DFT results

With HSEsol, we obtain for intermetallic MnRh<sub>3</sub>Ga<sub>2</sub>(11-20) surface in P-3m1, #164 (thickness t = 6.3 Å) (remark: doubtful: it includes the strain energy of another functional's geometry) a specific surface energy of 2.07 J m⁻².

Calculations on BaGe<sub>7</sub>As<sub>3</sub>P<sub>9</sub> in P1, #1 with SevenNet-l3i5 (machine-learned potential) yield a bulk modulus K of 32 GPa.

Calculations on WSeS (tungsten sulfide selenide) in C2/m, #12 with GFN1-xTB (tight binding) (remark: doubtful: it includes the strain energy of another functional's geometry) yield a ΔH<sub>mix</sub> relative to WSe<sub>2</sub> (P63/mmc) and WS<sub>2</sub> (P63/mmc) of -19.91 meV atom⁻¹.

Calculations on the (010) surface of AgSn2As3 in Cc (12.8 Å film) with hybrid DFT (HSE06) yield an ionization energy of 4.68 eV.